First-principles data

DFT-r2SCAN predicts that rhombohedral In4AlN5 (R3m) (-1.5% [1-100] uniaxial strain) has a cell parameter along the c axis of 42.62 Å, a crystal density of 6.390 g/cc, an average nearest-neighbor distance of 2.067 Å, a shortest N nearest-neighbour distance of 1.860 Å, a d_max from N to its first coordination shell of 2.189 Å and a strain averaged over the two transverse directions of 0.466 %.
DFT-PBEsol gives Cs2SeI4 (I4/mmm) (+3% biaxial strain in the (001) plane) an atomic volume of 51.1 Å³ per atom.
DFT-HSE06 gives Sr3MgN (Pm-3m) an atomic volume of 30.8 Å³ per atom.
DFT-PBEsol predicts that orthorhombic ZrPt2In (Pmmm) has an in-plane ρ_0 × λ (⊥ c) of 14.20 10⁻¹⁶ Ω m² and a ρ × λ parallel to the c axis of 19.44 10⁻¹⁶ Ω m².
DFT-PBEsol gives PtAu2Zn3 (P4/mmm) an E_f of -0.33 eV per atom.
DFT (LDA) gives Zn2HgGe3As6 (C2) (remark: doubtful: it includes the strain energy of another functional's geometry) an E_f of -0.03 eV per atom.
DFT-r2SCAN gives monoclinic NaAuBaSe2 (P2/c) a theoretical electronic band gap of 2.33 eV.
SevenNet-0 (machine-learned potential) predicts that tetragonal Pt6InGe (P4/mmm) has a Voigt–Reuss–Hill shear modulus of 33.86 GPa, a VRH Young's modulus of 96.63 GPa, an elastic stiffness constant C11 of 249.1 GPa, an elastic stiffness constant C12 of 212.3 GPa, an elastic stiffness constant C13 of 201.9 GPa and an elastic stiffness constant C33 of 252.7 GPa.
HISS predicts that NaCaLaF6 (P3) has a theoretical electronic band gap of 10.77 eV.
DFT-r2SCAN gives Hf4InGeN2 (P-6m2) (on the lattice of Hf4InSnN2) a ρ_ab (phonon-limited, 300 K) of 30.36 uOhm cm, a phonon-induced electrical resistivity in the c direction at 300 K of 60.40 uOhm cm, a λ_ep of 0.553 and a mean free path of electrons at 300 K of 4.603 nm.
DFT-PBEsol gives Sb3GaS3Se3 (R3) (on the lattice of In3GaS3Se3) a frequency of the lowest Γ-point optical mode (negative values denote imaginary frequencies) of 32.62 cm⁻¹.
DFT-r2SCAN gives RuCoNiAl3 (P4mm) (+2% biaxial strain in the (110) plane, other dimensions held) (remark: without LO-TO splitting) a highest phonon wavenumber at q = 0 (without LO–TO splitting) of 377 cm⁻¹.